Simulation summary

crystal & symmetry & system & theory & remark & result \\
\hline
monoclinic ZrO$_2$ & P2$_1$/c, no. 14 & Os atom occupying a Zr lattice site, charge -1, spin 1/2, about C1 symmetry, nucleus: O with 3 Zr at 2.14 to 2.29 Å and 1 Os at 2.21 Å, 2.21 Å from the atom with the most spin & HSE06 & - & ¹⁷O A-tensor eigenvalue of smallest magnitude -0.88 MHz; ¹⁷O A-tensor eigenvalue of intermediate magnitude -2.11 MHz; oxygen-17 hyperfine interaction tensor eigenvalue farthest from zero -8.28 MHz; core contribution to the ¹⁷O Fermi contact term 0.53 MHz \\
near-interface V_O–N defect in an a-SiO$_2$/ML MoS$_2$ stack & - & 1.8 Å into the a-SiO$_2$ from interface 1 & r2SCAN+rVV10 & one site in one model; includes a wider rearrangement of the stack; not checked against measurements & energy to remove the bound N as a free atom, with E$_F$ at the VBM of monolayer MoS$_2$ 5.02 eV \\
ScAl & Pm-3m & free-standing 0.78 nm diameter [110] nanowire, 12 atoms per repeat, as Al6Sc6 & r2SCAN & this method missed its lab check on elements' work functions; magnetic here, unlike the bulk, perhaps spuriously & electron work function 3.34 eV \\
OH* → H* + O* on Si-terminated Mo$_3$Si(110) with 11.8 O/nm² preadsorbed & - & in-plane cell area 1.35 nm² & r2SCAN+rVV10//rev-vdW-DF2 & the same calculation in rev-vdW-DF2 missed its lab check on clean surfaces' barriers; the layer has a lower arrangement that the search missed; the surface itself rearranges; the layer rearranges into a higher form than its reference, and a lower one may exist & TS energy shift, covered minus clean surface, gas-referenced -0.35 eV \\
wurtzite ZnO with Li on 4.17% of the cation sites and B on 4.17% of the cation sites & - & stress-free, one quasi-random Zn44Li2B2O48 cell, lowest unconstrained path found for polarization reversal in 48 formula units & PBEsol & not checked against measurements & switching barrier E$_b$ 55.3 meV per formula unit \\
rutile TiO$_2$ & - & Co atom occupying a Ti lattice site, μ$_{tot}$(q = -1) = 4 μB, μ$_{tot}$(q = -2) = 3 μB & DD-r2SCAN & the spin is unsure; depends on the cell's size; such values missed their lab check & vertical photoluminescence energy for electron capture at charge -1 1.30 eV; vertical absorption energy for exciting an electron from the defect at charge -2 to the conduction band 2.83 eV \\
Rh thermal ALD on Rh(111) (precursor: RhCp(1,3-butadiene), reactant: H$_2$) & - & doses: 10 Pa for 2 s then 100 Pa for 10 s, with 5 s purges & a mean-field microkinetic model on r2SCAN+rVV10//rev-vdW-DF2 (worse than guessing on published processes) & this model missed its lab check; the precursor already loosens a ligand as it lands; the model has no sink for the precursor's carbon, so any that stays limits growth; the slab's lower magnetic state isn't used; self-limited growth & net number of Rh atoms deposited per unit area per cycle at 200 °C 1.0 atoms/nm² \\
Ti(0001) with its terrace covered by 0.8 Br per nm² & - & etch step *TiBr + *Br → TiBr2(g) (the Ti is an adatom, and takes Br from the terrace), surface area of 1.19 nm² per cell & RPBE//r2SCAN+rVV10 & not checked against measurements; a higher saddle may lie on the way; a lower path may exist; its electronic state is in doubt; other bonds change too; r2SCAN+rVV10's magnetism here may be an artefact & activation barrier 0.11 eV; barrier for the reverse step, starting from the adsorbed products 0.09 eV \\
MoOCl$_4$(a) → MoOCl$_3$(a) + Cl(a) on the Mo(321) surface with a preadsorbed silicon density of 5.4 atoms/nm² & - & in-plane cell area 1.11 nm² & harmonic transition-state theory on optB88-vdW//rev-vdW-DF2 & the same calculation in rev-vdW-DF2 missed its lab check on clean surfaces' barriers; it may split as it lands; may be too fast, as any rise to the separated fragments isn't counted; further bonds break past the saddle & log10 of the rate constant of the forward reaction in s⁻¹ at 200 °C 11.1; log10 of the rate constant of the forward reaction in s⁻¹ at 300 °C 11.4; log10 of the rate constant of the forward reaction in s⁻¹ at 400 °C 11.6 \\
wurtzite GaN & P63mc & O on N's site next to a vacancy of N, charge +1, spin 1/2, about Cs symmetry & HSE06 & - & summed spin population Σρ(Ga) 0.64 electrons; summed spin population Σρ(N) 0.28 electrons; summed spin population Σρ(O) 0.07 electrons \\
adlayer of dmap on Al/Cu-terminated η2-CuAl(001) (axes b < c < a) & - & 1.48 nm² cell, dmap: 1-dimethylamino-2-propoxide & RPBE//rev-vdW-DF2 & not checked against measurements & average formation energy ΔE$_{form}$ per adsorbed species at 0.7 adsorbates/nm², with gaseous CH$_4$, H$_2$O, NH$_3$ and H$_2$ as references 4.64 eV; average formation energy ΔE$_{form}$ per adsorbed species at 1.4 adsorbates/nm², with gaseous CH$_4$, H$_2$O, NH$_3$ and H$_2$ as references 4.68 eV; average formation energy ΔE$_{form}$ per adsorbed species at 2.0 adsorbates/nm², with gaseous CH$_4$, H$_2$O, NH$_3$ and H$_2$ as references 4.92 eV; average formation energy ΔE$_{form}$ per adsorbed species at 2.7 adsorbates/nm², with gaseous CH$_4$, H$_2$O, NH$_3$ and H$_2$ as references 5.30 eV; average formation energy ΔE$_{form}$ per adsorbed species at 4.1 adsorbates/nm², with gaseous CH$_4$, H$_2$O, NH$_3$ and H$_2$ as references 5.67 eV \\
HfF$_4$ surface with ($\bar{1}$11) orientation & - & reaction Hf(C2H5)3* + F* + C2H6(g) → Hf(C2H5)4* + HF(g) at a top Hf atom (originally bonded to 6 F), surface area of 1.78 nm² per cell & ωB97M-V//r2SCAN+rVV10 & not checked against measurements & ligand-uptake reaction energy 2.94 eV \\
amorphous 1:3:6 indium-gallium-zinc oxide & - & O atom (bonded to 1 In and 3 Zn; 2.82 Å from the defect) at interstitial H (charge +1; as a hydroxyl; nearest metals Zn at 2.4 Å, Zn at 2.4 Å, Zn at 2.6 Å, Ga at 2.8 Å and Zn at 2.8 Å) & LAK on r2SCAN geometries & such values missed their lab check; a learned potential made the glass; includes a lasting rearrangement of the glass & ¹⁷O quadrupolar coupling constant C_Q -2.23 MHz \\
interstitial hydrogen in amorphous indium tin zinc oxide (In:Sn:Zn = 3:1:2) & - & q = -1, O–H group with O–Zn = 1.97 Å, O–In = 2.18, 2.40 Å, H···O = 1.81 Å to the next O & r2SCAN & a learned potential made the glass; this method's wavenumbers just missed their lab check & ν_O-H (harmonic) 3253 1/cm; O-H bond length 0.989 Å; net Bader charge of H 0.63 e \\
MgO & - & N atom occupying an O lattice site adjacent to an Al atom occupying a Mg lattice site, ground-state configuration in each charge state & HSE06 & the supercell may bias an open shell's anisotropy; not checked against measurements & ε(+1/0) − E$_{VBM}$ at ΔV/V = -1.5% (hydrostatic) 1.758 eV; ε(+1/0) − E$_{VBM}$ at ΔV/V = +1.5% (hydrostatic) 1.769 eV; ε(+1/0) − E$_{VBM}$ at -2% (001) biaxial strain, lowest-energy orientation 1.702 eV; ε(+1/0) − E$_{VBM}$ at +2% (001) biaxial strain, lowest-energy orientation 1.744 eV; Fermi level above E$_V$ at which the stable charge state changes between +1 and 0, for the lowest-energy defect orientation at -1% strain under uniaxial stress along [110] 1.757 eV; Fermi level above E$_V$ at which the stable charge state changes between +1 and 0, for the lowest-energy defect orientation at +1% strain under uniaxial stress along [110] 1.752 eV \\
4H-SiC & - & Ti atom occupying a Si lattice site adjacent to an O atom occupying a C lattice site, 4H polytype, charge -1, spin 1/2, on the hexagonal site of C and the quasi-cubic site of Si, about Cs symmetry, nucleus: O with 2 Si at 1.68 Å and 1 Ti at 2.04 Å, part of the defect, 2.04 Å from the atom with the most spin & DD-PBE0 on HSE06 geometries & the sign means little, as η is near 1 & electric quadrupole interaction constant eQV_zz/h of O-17 6.19 MHz \\
adsorbate-free Co(0001) & - & band of the Co-S stretch of S bonded to C and three Co (mixed with the motion of the slab's own bonds; the lower in wavenumber of 2 such; one mode per cell) at the reacting site after the step EtSH → SEt* + H* (EtSH dissociates at a bond to H), in-plane cell area of 0.8 nm² & rev-vdW-DF2 & not checked against measurements; the product may have lower forms & I$_{IR}$ per cell (E ⊥ surface) 0.0 km/mol \\
Ge(001)-(2×1):H & - & reaction Si3H8(g) + H* → Si2H5* + SiH4(g) (exchange with a surface group; the molecule's Si atom gives one of its own H atoms to the leaving group, and takes the surface's) at a surface Sn atom next to Ge, A = 2.56 nm² per surface cell & r2SCAN+rVV10 & - & d(Si–Sn) at the TS (bond formed) 3.37 Å; TS bond distance Si-H, shorter of the two bonds formed in the reaction 1.62 Å; TS bond distance Si-H, longer of the two bonds formed in the reaction 2.39 Å; R(Si-Si) in the transition-state geometry, bond broken 2.79 Å; TS bond length of the Si–H bond that is cleaved 1.66 Å; TS bond length of the Sn–H bond that is cleaved 1.75 Å \\
Nb & Im$\bar{3}$m, no. 229 & under uniaxial tension along [111], all other stress components relaxed & r2SCAN & - & transverse strain perpendicular to the loading direction and to [1$\bar{1}$0] at 10% tensile strain -3.9 %; transverse strain perpendicular to the loading direction and to [1$\bar{1}$0] at 12.5% tensile strain -4.5 %; transverse strain perpendicular to the loading direction and to [1$\bar{1}$0] at 15% tensile strain -5.0 %; transverse strain perpendicular to the loading direction and to [1$\bar{1}$0] at 17.5% tensile strain -5.5 %; transverse strain perpendicular to the loading direction and to [1$\bar{1}$0] at 20% tensile strain -6.0 %; transverse strain perpendicular to the loading direction and to [1$\bar{1}$0] at 22.5% tensile strain -6.4 % \\
RuO$_4$ adsorbed on Ge(100)-(2×1) with one OH and one H per dimer, all OH on the same side of the row & - & molecular adsorption, coverage 0.78 nm⁻² & HSE06-D3//r2SCAN+rVV10 & not checked against measurements; the gap nearly closes, so it's sensitive to the cell and method; at best metastable, as a reacted form is lower in r2SCAN+rVV10 & adsorption energy E$_{ads}$ (negative = exothermic) -0.70 eV \\
Ti(CH$_3$)Cl$_3$ + SiH$_2$Cl$_2$ → Ti(SiHCl$_2$)(CH$_3$)Cl$_2$ + HCl (silylation, gas phase) & - & - & ωB97X-D3(BJ) & - & r(Ti–Cl) of the reacting bond in the first reactant 2.17 Å; Mayer bond index for the Ti-Cl bond that reacts in the first reactant 1.15; Ti Hirshfeld charge (first reactant) 0.45 e; separation between the H and Si atoms of the second reactant's reacting bond 1.47 Å; Mayer bond order of the reacting H-Si bond in the second reactant 0.94 \\
atomic O adsorbed on Al-terminated RuAl(100) precovered with 13.0 O per nm² & - & in-plane cell area 1.07 nm² & rev-vdW-DF2 & the surface itself rearranges; the layer rearranges into a lower form than its reference; may include a further rebuilding of the surface & nearest surface Al distance from adsorbate O 1.77 Å; nearest surface Ru distance from adsorbate O 2.31 Å \\
amorphous In-Ga-Zn oxide (In:Ga:Zn = 1:1:4) & - & O atom (bonded to 1 Ga and 2 Zn; 2.82 Å from the defect) at interstitial H (charge +1; as a hydroxyl; nearest metals Zn at 2.4 Å, Zn at 2.4 Å, Zn at 2.4 Å, Zn at 2.6 Å and In at 2.7 Å) & LAK on r2SCAN geometries & such values missed their lab check; a learned potential made the glass; includes a lasting rearrangement of the glass & ¹⁷O quadrupolar coupling constant C_Q 4.58 MHz \\
surface reaction (CH$_3$)$_3$CNH$_2$_ads → CH$_3$C(CH$_2$)(CH$_3$)NH$_2$_ads + H_ads on Ru(0001) with 7.9 × 10¹⁴ cm⁻² of preadsorbed CO & - & in-plane cell area 1.02 nm² & harmonic transition-state theory on rev-vdW-DF2 & this method missed its lab check on clean surfaces' barriers; may be too fast, as any rise to the separated fragments isn't counted & log10 of the rate constant of the forward reaction in s⁻¹ at 200 °C 6.9; log10 of the rate constant of the forward reaction in s⁻¹ at 300 °C 7.9; log10 of the rate constant of the forward reaction in s⁻¹ at 400 °C 8.6 \\